First-principles data

- Ba4As2Te [I41/amd]: HSE06 theoretical E_gap 1.3 eV
- monoclinic Sn2GeS4 [Cm]: r2SCAN+rVV10 theoretical E_gap 0.6 eV
- Sr2ZnBiP [Cmc21]: HSE06 theoretical E_gap 0.3 eV
- triclinic Ca2TaVO6 [P-1]: r2SCAN+U theoretical E_gap 1.0 eV
- TaRhGa [P-6m2]: r2SCAN theoretical E_gap 0.0 eV
- orthorhombic K3CrH7 [Fmm2]: HSE06 theoretical E_gap 4.6 eV
- Ag2MnF5 [C2/c]: HSE06 theoretical E_gap 3.6 eV
- monoclinic AgAlTeSe [Cc]: HSE06 theoretical E_gap 2.1 eV